Simulation summary

Formula, Space group, System, Functional, Remark, Result
diamond-cubic Ge, -, "substitutional Ir impurity (IrGe), charge -1, no free-carrier scattering, 1e20 defects/cm³", HSE06 (partly with r²SCAN force constants) + T-matrix and Boltzmann transport, "the same calculation in r2SCAN missed its lab check on dopants that give free carriers; rough, as its electronic state depends on the k-points; rough, as an atom is too loosely held to be harmonic; the force constants are rough", mean phonon scattering rate at 0.5 THz due solely to defect-induced IFC changes 26 ns⁻¹; mean phonon scattering rate at 1 THz due solely to defect-induced IFC changes 60 ns⁻¹; mean phonon scattering rate at 1.5 THz due solely to defect-induced IFC changes 24 ns⁻¹; mean phonon scattering rate at 2 THz due solely to defect-induced IFC changes 41 ns⁻¹; mean phonon scattering rate at 3 THz due solely to defect-induced IFC changes 62 ns⁻¹; mean phonon scattering rate at 4 THz due solely to defect-induced IFC changes 17 ns⁻¹
amorphous ternary oxide containing indium and zinc in a mole ratio of 1 to 5, -, "H atom (neighbours Zn at 1.80 Å (which has 3 O), In at 1.91 Å (4 O); nearest O at 3.01 and 3.05 Å) at an O vacancy holding one H (charge +1; as H on metal; the missing O was bonded to 1 In and 3 Zn; nearest metals In at 2.0 Å, Zn at 2.1 Å, Zn at 2.3 Å, Zn at 3.1 Å and Zn at 3.2 Å)", DFT (r2SCAN), "such values missed their lab check, which had only other elements; a learned potential made the glass", ²H quadrupolar coupling constant (C_Q) 0.034 MHz; asymmetry ηQ of the quadrupole coupling tensor 0.85
luzonite Ga3AlAs4, -, "Nb on the Ga site (NbGa), an ordered alloy", DD-RSH-CAM, -, q_max (stable charge states) 1 e; lower limit of the stable charge states 0.00 e
bare Cu(111), -, "C atom (bonded to N and 3 C) of intact adsorbed tBuNHNH2, coverage 1.14 per nm²", r²SCAN on r²SCAN+rVV10 geometries, -, initial-state Bader charge of C (no core hole) 0.35 e
rocksalt SrO with 2 Sr replaced by Be in a supercell of 16 formula units, -, "one quasi-random cell, stress-free, space group P-1, pseudocubic axes a ≤ b ≤ c", DFT (LDA), not checked against measurements, lattice constant a 5.014 Å; b 5.020 Å; lattice constant c 5.034 Å; Vf.u. 31.62 Å3; greatest deviation of any interaxial angle from 90° 2.8 deg
amorphous ternary oxide containing indium and zinc in a mole ratio of 1 to 2, -, "O atom (neighbours Zn at 1.91 Å (which has 3 O), Zn at 2.00 Å (5 O), Zn at 2.04 Å (4 O), Zn at 2.20 Å (5 O); 2.49 Å from the defect) at an O vacancy holding one H (charge +1; as H on metal; the missing O was bonded to 4 Zn; nearest metals Zn at 1.8 Å, Zn at 1.8 Å, Zn at 2.0 Å, Zn at 2.4 Å and Zn at 3.1 Å)", LAK ΔSCF on r²SCAN geometries, "not checked against measurements; a learned potential made the glass; without the cell's charged background, about 0.2 eV higher per unit of positive charge", O 1s BE shift vs. mean O BE of the defect-free film 0.24 eV
amorphous ternary oxide containing gallium and zinc in a mole ratio of 1 to 1, -, "O atom (neighbours Ga at 1.93 Å (which has 4 O), Ga at 1.94 Å (4 O), Ga at 1.97 Å (4 O), Zn at 2.20 Å (4 O); 1.89 Å from the defect) at an O vacancy (charge +2; the missing O was bonded to 2 Ga and 1 Zn; nearest metals Ga at 1.7 Å, Ga at 2.0 Å, Zn at 2.3 Å, Ga at 2.6 Å and Ga at 2.7 Å)", r²SCAN ΔSCF, "not checked against measurements; a learned potential made the glass; without the cell's charged background, about 0.2 eV higher per unit of positive charge", O 1s BE shift vs. mean O BE of the defect-free film 1.06 eV
"aqueous redox couple [Cu(C6H4O2)2]²⁻/[Cu(C6H4O2)2]³⁻, written as [Cu(C6H4O2)2]²⁻ + e⁻ ⇌ [Cu(C6H4O2)2]³⁻", -, "ligand, in any protonation state: catecholate", LC-ωPBE-D3(BJ)/SMD//B3LYP-D4 with no outer waters and a literature proton hydration energy, the same calculation in ωB97M-V/SMD missed its lab check; the method's mean absolute error on like measurements is 0.44 V, standard-state reduction potential referenced to SHE -1.40 V
HfC, #225, "Co diffusion by exchange with a vacancy, on C's site, paired with a vacancy of C", DFT (r2SCAN), this method missed its lab check; a lower path may be missing, Ea for diffusion at constant cv 2.56 eV
RuSi, #221, Y on the Si site (YSi), PBEsol on r²SCAN geometries, not checked against measurements, solution energy of Y relative to bulk Y and bulk Si 1.10 eV
Ni2Al3, #164, "Be diffusion by exchange with a vacancy, on Al's site, paired with a vacancy of Al", DFT (r2SCAN), -, "Q_Bader(Be), lowest-energy state 1.46 e; magnetic moment of Be in the lowest-energy state 0 Bohr magnetons; ΔV_rel (ground state) -8.6 Å3; nearest beryllium-nickel separation in the lowest-energy state 2.32 Å; nearest beryllium-aluminum separation in the lowest-energy state 2.81 Å"
hydroxylated m-HfO2(-111) with terminal and bridging OH coverages of 2.3 and 2.3 nm⁻², -, "Al atom (in C3H7AlO; bonded to O, and to 3 O of the surface) of the adsorbed product of the step O-H* + O-AlMe(OiPr)* → (O)2Al(OiPr)* + CH4 (earlier: AlMe2(OiPr) monomer binds at O-H and loses Me as CH4), coverage 0.76 per nm²", r²SCAN+rVV10, the product may have lower forms, "interatomic distance between bonded Al and O atoms 1.76 Å; closest Al–O contact distance to the surface 1.69 Å; longest Al–O(surf) bond length 1.90 Å; height along the surface normal, measured from the adsorbate-free slab's topmost heavy atom 0.0 Å"
HfZrO4, #7, "Al–N complex (AlZr–NO), polar orthorhombic phase, Hf and Zr in alternate (001) planes, charge +3, spin 1/2, on the O site with 1 Hf and 2 Zr at a mean 2.11 Å, about C1 symmetry, nucleus: O with 1 N at 1.32 Å, 1 Zr at 2.17 Å and 1 Hf at 2.51 Å, 1.32 Å from the atom with the most spin", hybrid DFT (HSE06), -, ¹⁷O hyperfine coupling (Axx + Ayy + Azz)/3 -23.3 MHz; anisotropic part b of the ¹⁷O hyperfine interaction (A∥ = a_iso + 2b) -40.7 MHz; nuclear quadrupole coupling constant of ¹⁷O -11.6 MHz; asymmetry of the EFG tensor 0.32; N↑ − N↓ in the atom's Voronoi cell 0.223 electrons; net s-electron spin within the atom's projector augmented-wave sphere 0.004 electrons
(0001)-oriented β-Si3N4 with 6.0 NH2 and 6.0 NH surface species per nm², -, "band of the symmetric N-H stretch of weakly hydrogen-bonded NH2 bonded to Si (one mode per cell) at the reacting site after the step Ru(chd)(CO)3 → Ru(chd)(CO)2* + CO (chd = 1,3-cyclohexadiene), 1.5 nm² cell", r²SCAN+rVV10, the product may have lower forms, "average length of the bonds undergoing the stretching vibration 1.009 Å; Cartesian IFC between the bonded atoms in the bond direction 42.2 eV/Å²; H-bond length, H to C or N 2.31 Å"
HfAl2O5 with an amorphous structure, -, "one Ne atom, at one cell's bottleneck, in a ring of 2 Al, 2 Hf and 4 O atoms, centred 1.65 Å from the nearest atom of the undisturbed glass, closest contact Ne to Al 2.15 Å, at the transition state", r²SCAN+rVV10, a learned potential made the glass, "highest harmonic frequency from the guest-only partial Hessian 460 1/cm; guest harm. vib. freq. (2nd highest, glass fixed) 350 1/cm"
gaseous TaCl4(NC4H8), -, name: tetrachloro(pyrrolidino)tantalum, G0W0@ωB97X-D3(BJ)//ωB97X-D3(BJ), not checked against measurements, "binding energy of occupied level 1, counted from the highest, with levels of like energy grouped 9.8 eV; binding energy of occupied level 2, counted from the highest, with levels of like energy grouped 10.6 eV; binding energy of occupied level 3, counted from the highest, with levels of like energy grouped 11.2 eV; binding energy of occupied level 4, counted from the highest, with levels of like energy grouped 11.8 eV; binding energy of occupied level 5, counted from the highest, with levels of like energy grouped 12.1 eV; binding energy of occupied level 6, counted from the highest, with levels of like energy grouped 12.1 eV"
"rearranged form of bare C54-TiSi2(001), after adsorbing 15.3 N per nm²", -, "reaction 1/2 N2(g) → N(surface), 1.57 nm² cell", rev-vdW-DF2//r²SCAN+rVV10, "not checked against measurements; a rebuilt layer, which a real surface needn't reach", mean energy change of the reaction on going from zero to this coverage -1.52 eV; mean differential reaction energy over the coverage step from 11.5 per nm² to this coverage -1.51 eV
reaction Ni(CH2CHCH2)(Cp)* → Ni(CH2CHCH2)* + (Cp)* on Si-terminated NiSi2(111) precovered with 5.2 CH3 per nm², -, 1.15 nm² cell, rev-vdW-DF2, DFT didn't follow the whole path, "Ni–C distance in the transition state, breaking bond 2.08 Å; magnitude of the TS imaginary frequency with the slab atoms held fixed 65 1/cm; net Bader charge of the adsorbate at the transition state -0.75 e; ZPE correction to Ea,fwd -0.07 eV"
amorphous InGaZnO4, -, "O atom (bonded to 2 Ga and 1 Zn; 2.76 Å from the defect) at an O vacancy holding one H (charge -1; as H on metal; the missing O was bonded to 2 Ga and 1 Zn; nearest metals Ga at 1.5 Å, Ga at 1.5 Å, Zn at 2.0 Å, Zn at 3.8 Å and In at 3.8 Å)", DFT (r2SCAN), "not checked against measurements; a learned potential made the glass; metals trap two of the electrons, and in HSE06 such forms are almost never as stable as charge +1; without the cell's charged background, about 0.2 eV higher per unit of positive charge; with the core hole its sign may differ", initial-state ΔBE(O 1s) vs. the O mean in the defect-free film 0.44 eV; initial-state O 1s core-level binding energy shift relative to the same atom in the defect-free structure -0.25 eV
reactant complex (RC) of the protolysis Ti(NH2)2I2(g) + NH3(g) → Ti(NH2)3I(g) + HI(g), -, singlet, ωB97X-D3(BJ), -, titanium–iodine distance for the bond that the reaction cleaves 2.63 Å; Mayer bond order (MBO) of the Ti–I bond cleaved during the reaction 0.98; hydrogen–nitrogen distance for the bond that the reaction cleaves 1.02 Å; Mayer bond order (MBO) of the H–N bond cleaved during the reaction 0.96; titanium–nitrogen distance for the bond that the reaction forms 2.31 Å; MBO of the Ti–N bond that forms in the reaction 0.35
splitting of adsorbed Al(C2H5)2Cp into adsorbed Al(C2H5)2 and adsorbed cyclopentadienyl on Al/Ir-terminated IrAl(110), -, -, RPBE//rev-vdW-DF2, "an adsorbate's ring lies on the surface, and has nearly left its metal", activation energy (Ea) relative to the adsorbed reactant state 0.43 eV
N on O's site near the interface of amorphous Al2O3 on β-Ga2O3(-201), -, 5.9 Å into the β-Ga2O3 from interface 1, hybrid DFT (HSE06), one site in one model; this method missed its lab check, E(+1/0) − EV(β-Ga2O3) 1.09 eV; E(0/-1) − EV(β-Ga2O3) 1.67 eV
3C-SiC, -, "Pt on the Si site (PtSi), 3C polytype, charge +1, spin 1/2, about C1 symmetry, nucleus: Si with 4 C at 1.88 Å, 3.15 Å from the atom with the most spin", hybrid DFT (HSE06), the isotropic part lacks core polarization, eigenvalue of A(²⁹Si) closest to zero -11.0 MHz; intermediate-magnitude principal value of the ²⁹Si hyperfine tensor -11.5 MHz; silicon-29 hyperfine interaction along the principal axis of strongest coupling -15.8 MHz
H-terminated Si(110) (one H per surface Si atom), -, "etch step (*Si)(*SiH)SiH2 + H(g) → (*Si)SiH3 + *SiH• (H• breaking the Si-Si chain bond; once the site has reacted with 1 H2), 1.25 nm² cell", HSE06-D3(BJ)//r²SCAN+rVV10 with a ωB97M-V cluster correction, not checked against measurements, reaction energy ΔEr (product relative to isolated reactants) -0.98 eV